First-principles data

Q: What does DFT-r2SCAN give for Al on the Si sublattice at the coincidence interface of Si-terminated CoSi2(111) against bcc Ta(110) (substituting on the most compressed Si site, one solute atom per 1.22 nm², matched at 5:8 surface cells, rotated by 24.7°, Ta strained by 0.5% and -1.5%) (remark: not checked against measurements; an idealized interface, with no sites tried inside the Ta)?
A: The ΔE_seg from a substitutional site in bulk CoSi2 (negative = attractive) is -0.04 eV.

Task: estimate the DFT-PBEsol result for P on a Si site at the Si-terminated CoSi2(111)/N-terminated wurtzite AlN(000-1) coincidence interface (one solute atom per 1.10 nm², matched at 9:13 surface cells, rotated by 13.9°, AlN strained by 0.7% and 0.7%) (remark: not checked against measurements; an idealized interface, with no sites tried inside the AlN).
Answer: segregation energy at the most stable site, relative to a substitutional site in bulk CoSi2 (negative = favorable segregation) -0.07 eV